formula	case	functional	remark	C_Q(¹⁷O) [MHz]	electric field gradient asymmetry parameter
a-InGaZnO4 at a low density of 4.75 g/cm³	O atom (bonded to 1 In and 2 Zn; 2.87 Å from the defect) at an O vacancy (charge 0; the missing O was bonded to 1 Ga and 2 Zn; nearest metals Ga at 1.5 Å, Zn at 1.7 Å, Zn at 2.8 Å, In at 3.1 Å and Ga at 3.6 Å)	r2SCAN meta-GGA	such values missed their lab check; a learned potential made the glass	5.48	0.43